Calculations on the reaction Si-H* + MoO2Br2 → Si-(MoO2Br2·H)* on Si(100)-(2×1), with one H on each dimer atom (1.18 nm² cell) with r2SCAN+rVV10 (remark: this method missed its lab check on barriers) yield an E_TS − E_IS, with the adsorbed state as initial state (IS) of 0.76 eV and a transition-state energy referenced to the reactants at infinite separation of 0.29 eV.
With RPBE//r2SCAN+rVV10, we obtain for the reaction O-H* + AlMe2(OiPr) → O-AlMe(OiPr)* + CH4 (first ligand exchange) on α-cristobalite SiO2(101) with 4.9 single silanols per nm² (1.63 nm² cell) (remark: r2SCAN+rVV10 missed its lab check on barriers) a surface reaction barrier from the adsorbed reactant, E_act of 0.57 eV, an apparent barrier referenced to separated reactants of 0.16 eV and an E_b,rev referenced to the adsorbed products of 2.20 eV.